Calculated properties

Mg₆ZnAlSbTe₇ [No. 31]
functional: r²SCAN+rVV10
G: 16 GPa
modulus of elasticity in tension: 42 GPa

Rh₃SbTe₂ [No. 63]
functional: r²SCAN+rVV10
G: 49 GPa
modulus of elasticity in tension: 132 GPa

SrB₆C₁₅N₃ [No. 174]
functional: DFT (r2SCAN)
G: 66 GPa
modulus of elasticity in tension: 163 GPa

Bi₂Sb₃As₃O₁₂ [No. 2]
functional: DFT (r2SCAN)
G: 14 GPa
modulus of elasticity in tension: 32 GPa

SrAgSn₃ [No. 107]
functional: DFT (r2SCAN)
G: 10 GPa
modulus of elasticity in tension: 27 GPa

CaIrZn [No. 63]
functional: DFT (r2SCAN)
G: 39 GPa
modulus of elasticity in tension: 102 GPa

Cu14MgO16 [P1]
functional: r²SCAN+U+rVV10
G: 43 GPa
modulus of elasticity in tension: 115 GPa

BeGa₂O₄ [No. 148]
functional: DFT (r2SCAN)
G: 58 GPa
modulus of elasticity in tension: 155 GPa

TeSeO₅ [No. 2]
functional: r²SCAN+D4
G: 29 GPa
modulus of elasticity in tension: 70 GPa

CaCuI [P-3m1]
functional: DFT (r2SCAN)
G: 8 GPa
modulus of elasticity in tension: 20 GPa

Cu₂Ir₁₃O₃₀ [No. 6]
functional: DFT (r2SCAN)
G: 73 GPa
modulus of elasticity in tension: 190 GPa

Pt₃GeBi₅ [No. 157]
functional: r²SCAN+rVV10
G: 23 GPa
modulus of elasticity in tension: 63 GPa

Lu2MnMo2O12 [Pbcn]
functional: DFT (r2SCAN)
G: 19 GPa
modulus of elasticity in tension: 44 GPa

Ag3CrF6 [R-3c]
functional: DFT (r2SCAN)
G: 7 GPa
modulus of elasticity in tension: 19 GPa

Dy2Sn2O7 [Fd-3m]
functional: DFT (r2SCAN)
G: 104 GPa
modulus of elasticity in tension: 264 GPa

TlCuO₂ [No. 166]
functional: DFT (r2SCAN)
G: 21 GPa
modulus of elasticity in tension: 60 GPa

Pt5AlSi [P4/mmm]
functional: DFT (PBEsol)
G: 96 GPa
modulus of elasticity in tension: 254 GPa

AlCr₂O₅ [No. 63]
functional: DFT (r2SCAN)
G: 87 GPa
modulus of elasticity in tension: 228 GPa

LiSr₂Mg₂ScN₄ [No. 11]
functional: DFT (r2SCAN)
G: 63 GPa
modulus of elasticity in tension: 154 GPa

CdInGaS₄ [No. 82]
functional: r²SCAN+rVV10
G: 18 GPa
modulus of elasticity in tension: 47 GPa

Ti6AgAu [Pm-3]
functional: DFT (r2SCAN)
G: 66 GPa
modulus of elasticity in tension: 170 GPa

K₃Zn₂TaTe₆ [No. 140]
functional: r²SCAN+rVV10
G: 14 GPa
modulus of elasticity in tension: 35 GPa

Ba₃HfO₅ [No. 130]
functional: DFT (r2SCAN)
G: 27 GPa
modulus of elasticity in tension: 65 GPa

Ti23Te10 [C2/m]
functional: DFT (PBEsol)
G: 51 GPa
modulus of elasticity in tension: 129 GPa

CaGe2O5 [C2/c]
functional: DFT (r2SCAN)
G: 53 GPa
modulus of elasticity in tension: 137 GPa

Cu₃Ga₂IrO₆ [No. 12]
functional: DFT (r2SCAN)
G: 58 GPa
modulus of elasticity in tension: 157 GPa

InPa₃O₈ [No. 166]
functional: r²SCAN+rVV10
G: 45 GPa
modulus of elasticity in tension: 118 GPa

LiPaO3 [I41/amd]
functional: r²SCAN+rVV10
G: 70 GPa
modulus of elasticity in tension: 183 GPa

Ba₃Y₂Si₃O₁₂ [No. 230]
functional: DFT (r2SCAN)
G: 57 GPa
modulus of elasticity in tension: 148 GPa

BiZn₂O₂(PO₄) [No. 62]
functional: DFT (r2SCAN)
G: 42 GPa
modulus of elasticity in tension: 113 GPa

Mn(AsF₆)₂ [No. 148]
functional: r²SCAN+U+rVV10
G: 14 GPa
modulus of elasticity in tension: 35 GPa

Na₁₆Hg₃Te₈ [No. 139]
functional: r²SCAN+rVV10
G: 14 GPa
modulus of elasticity in tension: 35 GPa